DFT results

[PBEsol] ZrO2:Sr (Pca2₁, 3.12% cation-site substitution, 1.56% of O sites vacant for charge balance), epitaxially strained to the (111) plane of the polar phase at +2% biaxial strain, in its own lowest-energy orientation, single Zr31SrO63 SQS (remark: not checked against measurements): pseudocubic short-axis length = 5.097 Å, intermediate pseudocubic lattice constant = 5.125 Å, maximum pseudocubic lattice parameter = 5.310 Å
[r2SCAN] tetragonal (P42/nmc) HfO2 with Gd on 6.25% of the cation sites and compensating vacancies on 1.56% of the O sites, clamped to the polar phase's (001) plane at +2% biaxial strain, in its own lowest orientation, one quasi-random Hf30Gd2O63 cell (remark: not checked against measurements; the tetragonal cell is distorted, and is tetragonal only on average): pseudocubic short-axis length = 5.096 Å, intermediate pseudocubic lattice constant = 5.150 Å, maximum pseudocubic lattice parameter = 5.372 Å
[r2SCAN] monoclinic (P21/c) Hf0.5Zr0.5O2 with Zn on 3.12% of the cation sites and compensating vacancies on 1.56% of the O sites, stress-free, one quasi-random Zr16Hf15ZnO63 cell (remark: not checked against measurements): pseudocubic short-axis length = 5.139 Å, intermediate pseudocubic lattice constant = 5.193 Å, maximum pseudocubic lattice parameter = 5.315 Å
[r²SCAN+rVV10] tetragonal (P42/nmc) ZrO2 with Pb on 6.25% of the cation sites and compensating vacancies on 3.12% of the O sites, stress-free, one quasi-random Zr30Pb2O62 cell (remark: not checked against measurements): pseudocubic short-axis length = 5.115 Å, intermediate pseudocubic lattice constant = 5.158 Å, maximum pseudocubic lattice parameter = 5.159 Å
[r2SCAN] tetragonal HfO2:Ti (P42/nmc, Ti at 6.25% of cations), zero stress, one Hf30Ti2O64 special quasirandom structure (SQS) (remark: not checked against measurements; the tetragonal cell is distorted, and is tetragonal only on average): pseudocubic short-axis length = 5.057 Å, intermediate pseudocubic lattice constant = 5.058 Å, maximum pseudocubic lattice parameter = 5.211 Å
[HSE06] Ge:Hf0.5Zr0.5O2, tetragonal P42/nmc, 6.25% cation-site substitution with 1.56% O-site vacancies that are not charge-compensated, zero stress, one Hf15Zr15Ge2O63 special quasirandom structure (SQS) (remark: not checked against measurements; the tetragonal cell is distorted, and is tetragonal only on average): pseudocubic short-axis length = 5.072 Å, intermediate pseudocubic lattice constant = 5.085 Å, maximum pseudocubic lattice parameter = 5.199 Å
[PBEsol] t-phase (P42/nmc) ZrO2 with Gd and Sc dopants on 3.12% and 3.12% of the cation sites and compensating vacancies on 1.56% of the O sublattice, zero stress, one Zr30GdScO63 special quasirandom structure (SQS) (remark: not checked against measurements): pseudocubic short-axis length = 5.079 Å, intermediate pseudocubic lattice constant = 5.079 Å, maximum pseudocubic lattice parameter = 5.166 Å
[LDA] antipolar orthorhombic (Pbca) HfO2 with Ce on 12.5% of the cation sites, with the dopants filling adjacent cation planes in turn, normal to the polar phase's c axis, no applied stress or strain, modeled with a Hf28Ce4O64 cell: pseudocubic short-axis length = 5.013 Å, intermediate pseudocubic lattice constant = 5.056 Å, maximum pseudocubic lattice parameter = 5.209 Å
[r2SCAN] monoclinic (P21/c) HfO2 with Al on 12.5% of the cation sites and F on 6.25% of the anion sites, stress-free, one quasi-random Hf28Al4O60F4 cell (remark: not checked against measurements): pseudocubic short-axis length = 5.075 Å, intermediate pseudocubic lattice constant = 5.097 Å, maximum pseudocubic lattice parameter = 5.329 Å
[r²SCAN+rVV10] Si-doped polar orthorhombic HfO2 (Pca2₁) with Si on 6.25% of cation sites, epitaxially strained to the (111) plane of the polar phase at +1% biaxial strain, in its own lowest-energy orientation, single Hf30Si2O64 SQS (remark: not checked against measurements): pseudocubic short-axis length = 5.000 Å, intermediate pseudocubic lattice constant = 5.022 Å, maximum pseudocubic lattice parameter = 5.304 Å
[HSE06] tetragonal (P42/nmc) ZrO2 with Ga on 3.12% of the cation sites and F on 1.56% of the anion sites, stress-free, one quasi-random Zr31GaO63F cell (remark: not checked against measurements): pseudocubic short-axis length = 5.074 Å, intermediate pseudocubic lattice constant = 5.074 Å, maximum pseudocubic lattice parameter = 5.217 Å
[r²SCAN+rVV10] HfO2:Mg (Pca2₁, 3.12% cation-site substitution, 1.56% of O sites vacant for charge balance), epitaxially strained to the (111) plane of the polar phase at +1% biaxial strain, in its own lowest-energy orientation, single Hf31MgO63 SQS (remark: not checked against measurements): pseudocubic short-axis length = 5.040 Å, intermediate pseudocubic lattice constant = 5.068 Å, maximum pseudocubic lattice parameter = 5.249 Å
[PBEsol] charge-compensated Dy-doped tetragonal ZrO2 (P42/nmc) with Dy on 18.8% of cation sites and vacancies on 4.69% of O sites, zero stress, one Zr26Dy6O61 special quasirandom structure (SQS) (remark: not checked against measurements; nearer to cubic than to tetragonal): pseudocubic short-axis length = 5.129 Å, intermediate pseudocubic lattice constant = 5.134 Å, maximum pseudocubic lattice parameter = 5.136 Å
[r2SCAN] Sc-W co-doped m-Hf0.5Zr0.5O2 (P21/c), 6.25 cat% Sc and 3.12 cat% W, zero stress, one Zr15Hf14Sc2WO64 special quasirandom structure (SQS) (remark: not checked against measurements): pseudocubic short-axis length = 5.126 Å, intermediate pseudocubic lattice constant = 5.193 Å, maximum pseudocubic lattice parameter = 5.307 Å
[r²SCAN+rVV10] ZrO2 (T phase, P42/nmc symmetry), film constrained in plane to the (111) net of the polar phase, biaxially strained by 0%, in its own energetically favored orientation (remark: not checked against measurements): pseudocubic short-axis length = 5.080 Å, intermediate pseudocubic lattice constant = 5.082 Å, maximum pseudocubic lattice parameter = 5.214 Å
[HSE06] monoclinic P21/c Hf0.5Zr0.5O2 with 6.25% Sn substitution on the cation sublattice and 1.56% uncompensated vacancies on the O sublattice, zero stress, one Hf15Zr15Sn2O63 special quasirandom structure (SQS) (remark: not checked against measurements): pseudocubic short-axis length = 5.128 Å, intermediate pseudocubic lattice constant = 5.185 Å, maximum pseudocubic lattice parameter = 5.322 Å
[r2SCAN] antipolar orthorhombic (Pbca) ZrO2 with Sc on 3.12% of the cation sites and F on 1.56% of the anion sites, stress-free, one quasi-random Zr31ScO63F cell (remark: not checked against measurements): pseudocubic short-axis length = 5.044 Å, intermediate pseudocubic lattice constant = 5.100 Å, maximum pseudocubic lattice parameter = 5.267 Å
[PBEsol] centrosymmetric orthorhombic (Pbcn) HfO2 with Lu dopants on 6.25% and Nb dopants on 6.25% of the metal sites, zero stress, one Hf28Lu2Nb2O64 special quasirandom structure (SQS) (remark: not checked against measurements): pseudocubic short-axis length = 4.910 Å, intermediate pseudocubic lattice constant = 5.201 Å, maximum pseudocubic lattice parameter = 5.722 Å
[r²SCAN+rVV10] antipolar orthorhombic Pbca ZrO2 with an yttrium cation fraction of 6.25% and a compensating oxygen-vacancy concentration of 1.56% of O sites, epitaxially strained to the (001) plane of the polar phase at +2% biaxial strain, in its own lowest-energy orientation, single Zr30Y2O63 SQS (remark: not checked against measurements): pseudocubic short-axis length = 4.972 Å, intermediate pseudocubic lattice constant = 5.178 Å, maximum pseudocubic lattice parameter = 5.386 Å
[LDA] Sc-Nb co-doped m-ZrO2 (P21/c), 3.12 cat% Sc and 3.12 cat% Nb, zero stress, one Zr30ScNbO64 special quasirandom structure (SQS) (remark: not checked against measurements): pseudocubic short-axis length = 5.077 Å, intermediate pseudocubic lattice constant = 5.173 Å, maximum pseudocubic lattice parameter = 5.234 Å
[LDA] t-phase (P42/nmc) Hf0.5Zr0.5O2 with Y and Ti dopants on 12.5% and 6.25% of the cation sites and compensating vacancies on 3.12% of the O sublattice, zero stress, one Hf13Zr13Y4Ti2O62 special quasirandom structure (SQS) (remark: not checked against measurements; the tetragonal cell is distorted, and is tetragonal only on average): pseudocubic short-axis length = 5.042 Å, intermediate pseudocubic lattice constant = 5.061 Å, maximum pseudocubic lattice parameter = 5.099 Å
[r2SCAN] antipolar orthorhombic (Pbca) ZrO2 with Ce on 6.25% of the cation sites, clamped to the polar phase's (111) plane at +3% biaxial strain, in its own lowest orientation, one quasi-random Zr30Ce2O64 cell (remark: not checked against measurements): pseudocubic short-axis length = 5.153 Å, intermediate pseudocubic lattice constant = 5.177 Å, maximum pseudocubic lattice parameter = 5.351 Å
[LDA] antipolar orthorhombic (Pbca) Hf0.5Zr0.5O2 with Pb on 3.12% of the cation sites and compensating vacancies on 1.56% of the O sites, stress-free, one quasi-random Zr16Hf15PbO63 cell (remark: not checked against measurements): pseudocubic short-axis length = 4.963 Å, intermediate pseudocubic lattice constant = 5.037 Å, maximum pseudocubic lattice parameter = 5.208 Å
[PBEsol] antipolar orthorhombic Pbca ZrO2 with a gallium cation fraction of 12.5% and a compensating oxygen-vacancy concentration of 3.12% of O sites, zero stress, one Zr28Ga4O62 special quasirandom structure (SQS) (remark: not checked against measurements): pseudocubic short-axis length = 5.009 Å, intermediate pseudocubic lattice constant = 5.057 Å, maximum pseudocubic lattice parameter = 5.202 Å
[LDA] tetragonal (P42/nmc) Hf0.5Zr0.5O2 with Se on 3.12% of the anion sites, zero stress, one Hf16Zr16O62Se2 special quasirandom structure (SQS) (remark: not checked against measurements; the tetragonal cell is distorted, and is tetragonal only on average): pseudocubic short-axis length = 5.074 Å, intermediate pseudocubic lattice constant = 5.097 Å, maximum pseudocubic lattice parameter = 5.201 Å
[r²SCAN+rVV10] tetragonal (P42/nmc) ZrO2 with Ge on 3.12% of the cation sites and uncompensated vacancies on 1.56% of the O sites, stress-free, one quasi-random Zr31GeO63 cell (remark: not checked against measurements): pseudocubic short-axis length = 5.080 Å, intermediate pseudocubic lattice constant = 5.080 Å, maximum pseudocubic lattice parameter = 5.197 Å
[r2SCAN] antipolar orthorhombic Pbca HfO2 with a strontium cation fraction of 3.12% and a compensating oxygen-vacancy concentration of 1.56% of O sites, epitaxially strained to the (001) plane of the polar phase at -3% biaxial strain, in its own lowest-energy orientation, single Hf31SrO63 SQS (remark: not checked against measurements): pseudocubic short-axis length = 4.884 Å, intermediate pseudocubic lattice constant = 5.101 Å, maximum pseudocubic lattice parameter = 5.296 Å
[LDA] ZrO2:La (tetragonal P42/nmc, 12.5 cat.% La, compensating V_O at 3.12% of O sites, dopants sequentially filling adjacent cation planes ⊥ polar-phase c axis), no applied stress or strain, modeled with a Zr28La4O62 cell (remark: not checked against measurements; the tetragonal cell is distorted, and is tetragonal only on average): pseudocubic short-axis length = 5.101 Å, intermediate pseudocubic lattice constant = 5.126 Å, maximum pseudocubic lattice parameter = 5.155 Å
[LDA] monoclinic (P21/c) Hf0.5Zr0.5O2 with Ge on 6.25% of the cation sites, clamped to the polar phase's (001) plane at +1% biaxial strain, in its own lowest orientation, one quasi-random Hf15Zr15Ge2O64 cell (remark: not checked against measurements): pseudocubic short-axis length = 5.027 Å, intermediate pseudocubic lattice constant = 5.098 Å, maximum pseudocubic lattice parameter = 5.266 Å
[PBEsol] centrosymmetric orthorhombic (Pbcn) HfO2 with Sc dopants on 3.12% and Ta dopants on 3.12% of the metal sites, zero stress, one Hf30ScTaO64 special quasirandom structure (SQS) (remark: not checked against measurements): pseudocubic short-axis length = 4.897 Å, intermediate pseudocubic lattice constant = 5.196 Å, maximum pseudocubic lattice parameter = 5.714 Å
[LDA] charge-compensated Al-doped tetragonal HfO2 (P42/nmc) with Al on 6.25% of cation sites and vacancies on 1.56% of O sites, epitaxially strained to the (001) plane of the polar phase at +2% biaxial strain, in its own lowest-energy orientation, single Hf30Al2O63 SQS (remark: not checked against measurements; the tetragonal cell is distorted, and is tetragonal only on average): pseudocubic short-axis length = 4.951 Å, intermediate pseudocubic lattice constant = 5.058 Å, maximum pseudocubic lattice parameter = 5.270 Å
[r²SCAN+rVV10] orthorhombic antipolar Hf0.5Zr0.5O2 (space group No. 61, Pbca) containing carbon on 6.25% of its cation sites, zero stress, one Hf15Zr15C2O64 special quasirandom structure (SQS) (remark: not checked against measurements): pseudocubic short-axis length = 5.026 Å, intermediate pseudocubic lattice constant = 5.074 Å, maximum pseudocubic lattice parameter = 5.228 Å